1. gaseous BH(NMe2)2⁺, doublet, cation of: bis(dimethylamino)borane: ωB97X-D3(BJ) centre-to-ligand B–H distance 1.190 Å, minimum B–N distance between central atom and ligand 1.420 Å, center-to-ligand d_max(B–N) 1.435 Å, H-B-N bond angle (min.) 118 degrees, widest H–B–N angle 119 degrees, nitrogen–boron–nitrogen angle 124 degrees
2. gaseous BH2N(C(CH3)(NCH3))(CH3): PBE0-D3(BJ) B-H internuclear distance 1.21 Å, B-N internuclear distance 1.58 Å, shortest C–N bond 1.320 Å, longest carbon-nitrogen bond length 1.43 Å, shortest C–H bond 1.090 Å, longest carbon-hydrogen bond length 1.10 Å
3. gaseous BH2(NEt2): PBE0-D3(BJ) coordination bond length B-H, central atom to ligand 1.198 Å, coordination bond length B-N, central atom to ligand 1.384 Å, intrinsic atomic orbital charge on the central B -0.05 e, atoms-in-molecules (AIM) charge of the central B atom 1.97 e
4. gaseous [BHCl2]2: PBE0-D3(BJ) coordination bond length B-H, central atom to ligand 1.337 Å, coordination bond length B-Cl, central atom to ligand 1.760 Å, intrinsic atomic orbital charge on the central B -0.01 e, atoms-in-molecules (AIM) charge of the central B atom 1.96 e, M···M distance (M = central atom) 1.795 Å